DFT results

1. Al₄Ga₂P₅As (Cm), (001) in-plane biaxial strain of +3%: PET-OMAD-S+D3(BJ) (machine-learned potential) volume 20.9 Å³ per atom